Computed values

[r2SCAN] FeCoPd4 [Cm, No. 8] (remark: doubtful: it includes the strain energy of another functional's geometry): mixing enthalpy with respect to Cm FeCo5 and Cm FePd5 = -1.766 meV/atom